Simulation summary

Calculations on an O atom (neighbours Ga at 1.83 Å (which has 4 O), In at 2.18 Å (5 O), In at 2.19 Å (5 O); 2.42 Å from the defect) at interstitial H (charge 0; as H on metal; nearest metals In at 2.3 Å, Ga at 3.1 Å, In at 3.1 Å, Zn at 3.2 Å and In at 3.2 Å) in low-density amorphous InGaZnO4 (5.24 g/cm³) with LAK on r2SCAN geometries (remark: a learned potential made the glass; this form is never the stable one in HSE06) yield a s contribution to the local spin moment in the PAW sphere of 0.003 electrons and a p-projected spin density integrated over the atomic PAW sphere of 0.089 electrons.